Computed values

According to HSE06, a neutral missing selenium atom in Sn2Ge2SeTe3 (space group R3m, no. 160) (32-atom cell, from the pure elements) (remark: doubtful: it includes the strain energy of another functional's geometry) has a formation energy of 2.62 eV.

According to PBEsol, a neutral missing hydrogen atom in NaCaIrH6 (sodium calcium iridium hydride) (space group F-43m, no. 216) (72-atom cell, from the pure elements) has a formation energy of 1.78 eV.

According to r2SCAN, a neutral lead-on-thallium antisite defect in Tl2PbHfS4 (thallium lead hafnium sulfide) (space group C2/c, no. 15) (32-atom cell, from the pure elements) has a formation energy of 1.11 eV.

At the r2SCAN level, a neutral Ar interstitial in Y5Ru2Au (space group Fmmm) (32-atom cell, from the pure elements) shows a formation energy of 3.61 eV.

At the PBEsol+D3(BJ) level, a neutral sulfur-on-tellurium antisite defect (site 2 of 3) in ordered Bi2S1.5Te1.5 (space group Cm, no. 8) (30-atom cell, from the pure elements) (remark: doubtful: it includes the strain energy of another functional's geometry) shows a formation energy of -0.25 eV.

According to N12, a neutral lanthanum-on-niobium antisite defect in La2NbO5 (lanthanum niobium oxide) (space group I4/m, no. 87) (32-atom cell, from the pure elements) (remark: doubtful: it includes the strain energy of another functional's geometry) has a formation energy of 0.38 eV.

At the r2SCAN level, a neutral nickel-on-tungsten antisite defect in WMoRuNi intermetallic (space group Pmmm, no. 47) (32-atom cell, from the pure elements) shows a formation energy of 0.49 eV.

At the MACE-MPA-0 (machine-learned potential) level, a neutral W vacancy in HfWCr4 (space group F-43m) (24-atom cell, from the pure elements) shows a formation energy of 3.40 eV.